DFT results

| crystal | space group | system | method | remark | formation enthalpy [eV] | measured |
|---|---|---|---|---|---|---|
| SnSi3CGe3 | R3m, rhombohedral | neutral Si antisite on the C site (Si_C), 32-atom cell, μi = μi(pure element) | DFT-PBE | - | -0.87 | - |
| A-type gadolinium oxide | - | neutral interstitial H (H_i), supercell size: 30 atoms, chemical potential limit: O-rich | DFT-PBEsol | - | 1.88 | - |
| ScInN2 | R-3m, rhombohedral | neutral N vacancy defect (Vac_N) (next to 6 Sc), 32-atom cell, μi = μi(pure element) | SevenNet-0 (machine-learned potential) | - | 4.23 | - |
| InGaAlAs3 | Imm2, orthorhombic | neutral As vacancy defect (Vac_As) (next to 2 Al and 2 Ga), 30-atom cell, μi = μi(pure element) | DFT-PBEsol | - | 3.60 | - |
| Mg2CdZn2O5 | R3m, rhombohedral | neutral Zn interstitial (Zn_i), 30-atom cell, μi = μi(pure element) | DFT-PBEsol | - | 1.59 | - |
| rock-salt cadmium oxide | - | neutral interstitial H (H_i), supercell size: 32 atoms, chemical potential limit: Cd-rich | revTPSS | doubtful: it includes the strain energy of another functional's geometry | 0.27 | - |
| Ge2Si | P3m1, trigonal | neutral Si vacancy defect (Vac_Si) (site 1 of 2), supercell size: 24 atoms, chemical potential limit: Ge-rich | DFT-PBE | doubtful | 2.21 | - |
| face-centered cubic silver | - | neutral lattice vacancy (Vac_Ag), 27-atom cell, μi = μi(pure element) | DFT-PBEsol | doubtful | 0.86 | Ag (Fm-3m): vacancy formation energy = 1.13 eV (monovacancy) |
| Zn3S2Se | I-4m2, tetragonal | neutral Se vacancy defect (Vac_Se), -1.5% biaxial (001) strain, 30-atom supercell, elemental reference states | DFT (LDA) | doubtful: it includes the strain energy of another functional's geometry | 3.53 | - |
| Pd2Zn | Pnma, orthorhombic | neutral Pd antisite on the Zn site (Pd_Zn), supercell size: 24 atoms, chemical potential limit: Pd-rich | PET-OMat-S (machine-learned potential) | - | 0.09 | - |
| Mg2GaAl3O8 | R-3m, rhombohedral | neutral Al vacancy defect (Vac_Al), 28-atom cell, μi = μi(pure element) | DFT-PBEsol | - | 12.10 | - |
| CoPt2Ni | P2/m, monoclinic | neutral Ni vacancy defect (Vac_Ni), 32-atom cell, μi = μi(pure element) | DFT-PBEsol | - | 1.40 | - |